Calculated properties

| compound | space group | case | method | remark | electron affinity [eV] |
|---|---|---|---|---|---|
| AgCuIn₂S₄ | I4̄, no. 82 | (100) slab, 14.0 Å thick | PBE+D3(BJ) | - | 4.12 |
| scheelite-type rubidium pertechnetate | I4₁/a, no. 88 | (001) slab, 13.1 Å thick | HSE06 hybrid DFT | - | 3.75 |
| CdI2-type magnesium iodide | P3̄m1, no. 164 | atomically thin sheet, 2-layer stack | r2SCAN+D3(BJ) | - | 2.48 |
| rhombohedral tungsten disulphide | - | atomically thin sheet, 2-layer stack | HSE06@PBE | doubtful: the step to a band edge, which was taken from another method's bands, may not hold here | 3.52 |
| Al₅PAs₄ | R3m, no. 160 | (112̄0) slab, 4.0 Å thick | DFT (PBEsol) | - | 3.81 |
| scheelite-type lutetium orthovanadate | - | (001) slab, 11.0 Å thick | DFT (PBE) | - | 4.83 |
| SnGeSiN₄ | P2₁/m, no. 11 | (010) slab, 7.9 Å thick | DFT (PBE) | - | 5.49 |
| Ga2AlSb3 | P3m1 | (11-20) surface, 6.6 Å film | DFT (PBE) | - | 4.59 |
| MnZnCl₄ | C2/m, no. 12 | atomically thin sheet, 2-layer stack | r2SCAN+rVV10 | - | 4.00 |
| AgScS₂ | R3m, no. 160 | (112̄0) slab, 3.8 Å thick | HSE06 hybrid DFT | - | 3.39 |
| Al3NPAs | P3m1 | (11-20) surface, 3.7 Å film | DFT (PBE) | - | 4.01 |
| InAlP₂ | P3m1, no. 156 | (112̄0) slab, 10.0 Å thick | DFT (PBEsol) | - | 4.06 |